Simulation summary

Task: estimate the r2SCAN result for La3IrIn3Ge2 (space group P-62m, #189).
Answer: density of states at the Fermi level 0.26 per eV per atom

Task: estimate the r2SCAN result for BaY2Mg3 (space group P4/mmm, #123).
Answer: density of states at the Fermi level 1.01 per eV per atom

Task: estimate the r2SCAN result for Sm2Mn12P7 (space group P-6).
Answer: density of states at the Fermi level 0.51 per eV per atom

Q: What does r2SCAN give for Ti4FeRh5 (space group P4/mmm, #123)?
A: The density of states at the Fermi level is 0.86 per eV per atom.

Task: estimate the r2SCAN result for CaLaPt2Ga2 (space group P-3m1, #164).
Answer: density of states at the Fermi level 0.61 per eV per atom

Task: estimate the r2SCAN+rVV10 result for Pa2PI2 (space group P-3m1, #164).
Answer: density of states at the Fermi level 0.58 per eV per atom

Q: What does r2SCAN give for Ag2NbVS4 (space group P-6m2, #187)?
A: The density of states at the Fermi level is 0.062 per eV per atom.

Q: What does r2SCAN give for Ba3Sr2InAl5 (space group P-6m2)?
A: The density of states at the Fermi level is 0.52 per eV per atom.